{"compound": "ordered Si0.5Sn0.5", "space_group": "#221", "method": "DFT-LDA", "remark": "doubtful: it includes the strain energy of another functional's geometry", "total energy with respect to the P2/c structure [meV per atom]": 171.4}
{"compound": "M'-YTaO4", "space_group": "#13", "system": "initial space group Pc", "method": "r2SCAN meta-GGA", "total energy with respect to the P2/c structure [meV per atom]": 0.00}
{"compound": "fergusonite YNbO4", "method": "DFT (PBE)", "remark": "doubtful: it includes the strain energy of another functional's geometry", "total energy with respect to the P2/c structure [meV per atom]": -4.78}